GGA-PBE run on Ti4Nb2C3N3 in Pm, W substituting for Ti (site 4 of 4), 25% W finished: density of states within about 0.4 eV of the Fermi energy = 0.368 states/eV per atom
r²SCAN run on lithium antimonide LiSb in P4/mmm (remark: doubtful) finished: density of states within about 0.4 eV of the Fermi energy = 0.323 states/eV per atom
r2SCAN+rVV10 run on NaTiO2 in R3m, Zr substituting for Ti, 1 in 7 finished: density of states within about 0.4 eV of the Fermi energy = 0.379 states/eV per atom
LDA run on rhombohedral Sb in R-3m, Pb substituting for Sb, under -1% of biaxial strain in the (0001) plane, 12.5% Pb finished: density of states within about 0.4 eV of the Fermi energy = 0.350 states/eV per atom
r2SCAN+rVV10 run on vanadium tungsten chromium nitride VWCrN₃ in P3m1 finished: density of states within about 0.4 eV of the Fermi energy = 0.637 states/eV per atom
r²SCAN run on SrCuSb in P63/mmc, As substituting for Sb, 1 in 8 finished: density of states within about 0.4 eV of the Fermi energy = 0.180 states/eV per atom
r²SCAN run on rock-salt aluminum arsenide, point defect Zn(Al), with 12.5% zinc (remark: doubtful: the k-mesh, or the interpolation on it, may be too coarse) finished: density of states within about 0.4 eV of the Fermi energy = 0.371 states/eV per atom
r²SCAN run on thallium silver titanium fluoride Tl₂AgTiF₆ in Fm-3m (remark: doubtful) finished: density of states within about 0.4 eV of the Fermi energy = 0.500 states/eV per atom
r²SCAN run on CNNbW in Pmm2, point defect Zr(W), 1 in every 8, with -4.5% equibiaxial strain parallel to (010) in the ordered crystal's frame finished: density of states within about 0.4 eV of the Fermi energy = 0.181 states/eV per atom
GGA-PBEsol run on barium iridium phosphide BaIr₂P₂ in I4/mmm finished: density of states within about 0.4 eV of the Fermi energy = 0.457 states/eV per atom
GGA-PBE run on NbW2CrP2 in P4mm, neutral W-on-Nb antisite, 24-atom cell finished: density of states within about 0.4 eV of the Fermi energy = 0.571 states/eV per atom
GGA-PBEsol run on AgAlTe₂ (silver aluminium telluride) in Pm, point defect Cd(Ag) (site 2 of 4), sublattice concentration 1/8 finished: density of states within about 0.4 eV of the Fermi energy = 0.433 states/eV per atom